Simulation summary

LDA run on Ti₅GeSb₂ [I4/mcm], (101)-oriented surface, 11.5 Å thick finished: work function = 4.0 eV
PBEsol run on TiTa₂Mo [Immm], (010)-oriented surface, 6.9 Å thick finished: work function = 4.8 eV
PBEsol run on V2AlN [P63/mmc], (11-20) surface, 4.3 Å film finished: work function = 3.9 eV
PBEsol run on TiMo₂ [I4/mmm], (110)-oriented surface, 11.0 Å thick finished: work function = 4.6 eV
r2SCAN run on SrCa₂Zn₂Ga₂ [R-3m], (11-20)-oriented surface, 4.5 Å thick finished: work function = 2.9 eV
MS1 run on TaSi₂C₃ [I-4m2], (100)-oriented surface, 4.8 Å thick finished: work function = 4.4 eV
r2SCAN run on SrAgVTe₃ [P2₁/m], (001)-oriented surface, 9.4 Å thick finished: work function = 5.1 eV
PBEsol run on ScAgZn₂ [Fm-3m], (110)-oriented surface, 4.5 Å thick finished: work function = 4.1 eV
PBEsol run on Hf5CuZn4 [P4/mmm], (101) surface, 9.5 Å film finished: work function = 4.1 eV
PBEsol run on ordered Hf₀.₅Zr₀.₅Sb₀.₅As₀.₅ [P-6m2], (11-20)-oriented surface, 7.7 Å thick finished: work function = 4.1 eV
r2SCAN+D3(BJ) run on VTeSe4 [C2/m], sheet, 4 layers finished: work function = 5.7 eV
r2SCAN run on Sc2SiS [R-3m], (11-20) surface, 7.4 Å film finished: work function = 4.0 eV